Computed values

| compound | symmetry | functional | formation energy from the elements [eV/atom] |
|---|---|---|---|
| FeScSb2O6 | P-1 | r²SCAN+U+rVV10 | -2.09 |
| Sr2AlS3 | Pmc21 | r2SCAN meta-GGA | -1.82 |
| NiZrSe5 | Pmn21 | r²SCAN+rVV10 | -0.76 |
| Ba4CuInBi4 | P21/c | r2SCAN meta-GGA | -0.89 |